Task: estimate the r2SCAN+rVV10 result for ScRuAs (P-62m).
Answer: formation energy -1.08 eV/atom

Task: estimate the r2SCAN result for Si5P4 (I-4).
Answer: formation energy -0.12 eV/atom